alpha-tin monoxide, sodium in an interstitial position; HSE06 + a hydrogenic model with r2SCAN's band mass (remark: an unsure finite-size correction; a lower state may be missing; this method missed its lab check); transition level above valence band (+1/0) 0.33 eV; transition level below conduction band (+1/0) 0.01 eV
monoclinic (P21/c) Hf0.5Zr0.5O2 with La on 6.25% of the cation sites and Ta on 6.25% of the cation sites, stress-free, one quasi-random Hf14Zr14La2Ta2O64 cell; r2SCAN+rVV10; mean static permittivity (at fixed strain) 20.1; lowest principal static permittivity (at fixed strain) 16.2; middle principal static permittivity (at fixed strain) 21.2; highest principal static permittivity (at fixed strain) 22.9
interstitial H near the interfaces of HfO₂ on an interfacial SiO₂ layer on Si(001), 0.2 Å into Si, measured from interface 1, the upper (001) Si face in contact with SiO₂, 2 Si bonds (q = +1), 1 Si bonds (q = -1); TASK (remark: one site in one model; the same calculation in HSE06 missed its lab check); transition level above valence band of Si (+1/0) 0.58 eV; transition level above valence band of Si (0/-1) 0.58 eV
Cl_O in amorphous In-Zn oxide (In:Zn = 1:3), at an O site with original bond lengths of 1.95, 1.98 and 2.01 Å (Zn–O) and 2.22 Å (In–O); HISS (remark: a learned potential made the glass; not checked against measurements; one site in one model); transition level below conduction band (+1/-1) -1.19 eV
Cl atom loss from gaseous HfClBr to form HfBr; B2GP-PLYP-D3(BJ)//ωB97X-D3(BJ) (remark: not checked against measurements; spin-contaminated); bond dissociation energy at 0 K 5.28 eV
tetragonal tungsten disilicide (WSi₂) (space group I4/mmm), vacancies created by randomly removing Si atoms, 5% of Si sites, equivalent to 3.2 per 100 total lattice sites; r2SCAN on PBEsol geometries; density of states at the Fermi level 0.35 states/(eV atom)
gas-phase dissociation Ru(MeCp)H → RuH + MeCp; PBE0-D3(BJ)//ωB97X-D3(BJ) (remark: not checked against measurements); bond dissociation energy at 0 K 3.58 eV
the aqueous cleavage of the Si-N bond of Si(NH2)F2-NHSiH3 (a cluster model of silicon nitride) by acid hydrolysis with H3O⁺, 3 further explicit waters, etchant at 1 mol/L, associative path; LC-ωPBE-D3(BJ)/SMD//B3LYP-D4 (remark: this method missed its lab check; the change with temperature is unreliable; probably overstates the barrier, as another protonated group would leave first; ωB97M-V's Si-N barriers are far below those from measured etch rates); log10 of the Eyring rate per bond in s⁻¹ (80 °C, 1 mol/L of etchant) 5.5; log10 of the Eyring rate per bond in s⁻¹ (160 °C, 1 mol/L of etchant) 5.3